Formula  Symmetry  System  Functional  E_f [eV]
A15 V3Si  Pm-3n  neutral vacant vanadium site, V-rich chemical potentials  r²SCAN  2.4
tetragonal Cu1 Sn2 Zr1  P4/nmm  neutral vacant tin site, Wyckoff position 2b (0.75, 0.25, 0.5), in the Sn-rich limit  r²SCAN  0.9
Ti4SiC2  Cmcm  neutral Ti vacancy, site 4c at 0 0.42 0.25, Ti-rich  r²SCAN  3.8
orthorhombic Ir4 Nb3 W1  Pmmm  neutral vacant niobium site, 1a site (0, 0, 0), Nb-rich conditions  r²SCAN  2.9
antiperovskite Mn3SnN  Pm-3m  neutral vacant manganese site, Mn-rich chemical potentials  r²SCAN  0.5
orthorhombic C1 N4 Si2  Aea2  neutral vacant carbon site, C-rich chemical potentials  r²SCAN  4.3
orthorhombic Hf1 N5 Sc4  Immm  neutral vacant hafnium site, Hf-rich chemical potentials  r²SCAN  4.9
cubic ordered Sn0.125Ge0.875  P-43m  neutral vacant germanium site, Wyckoff position 4e at (0.26, 0.26, 0.26), Ge-rich limit  r²SCAN  2.0
monoclinic As2 Nb1  C2/m  neutral vacant niobium site, Nb-rich chemical potentials  r²SCAN  4.7
KGaH2  Cmcm  neutral K vacancy, K-rich  r²SCAN  1.9
V2Se3  P21/m  neutral V vacancy, site 2e at 0.11 0.25 0.14, V-rich  r²SCAN  3.0
orthorhombic B6 Cr2 Pr1  Immm  neutral vacant boron site, 4h position, fractional coordinates 0, 0.14, 0.5, under boron-rich conditions  r²SCAN  1.9
rhombohedral B1 Pt4  R-3m  neutral vacant platinum site, 6c site (0, 0, 0.09), under Pt-rich conditions  r²SCAN  0.8
monoclinic C3 Te2 Y6  C2/m  neutral vacant tellurium site, Te-rich chemical potentials  r²SCAN  3.5
Sc2SbS  Pnma  neutral Sc vacancy, site 4c at 0.16 0.25 0.24, Sc-rich  r²SCAN  2.2
SrTiO3  P4mm  neutral Sr vacancy, Sr-rich  r²SCAN  9.3
rhombohedral Ca1 Ni3  R-3m  neutral vacant nickel site, 6c site (0, 0, 0.33), under Ni-rich conditions  r²SCAN  1.0
double perovskite Sr2YRuO6  -  neutral vacant oxygen site, Wyckoff position 4e at (0.34, 0.23, 0.04), O-rich limit  r²SCAN  4.2
LaPdIn2  Cmcm  neutral In vacancy, In-rich  r²SCAN  1.5
rock-salt MgS  -  neutral vacant magnesium site, Mg-rich chemical potentials  r²SCAN  6.0
Ho2RuB6  Pbam  neutral Ru vacancy, Ru-rich  r²SCAN  3.5
In2SeS2  I41md  neutral S vacancy, S-rich  r²SCAN+rVV10  2.0
MoO(PO4)  P4/n  neutral O vacancy, site 2c at 0.25 0.25 0.71, O-rich  r²SCAN+U+rVV10  3.4
alpha-Si3N4  P31c  neutral N vacancy, site 6c at 0.0 0.69 0.04, N-rich  r²SCAN  5.8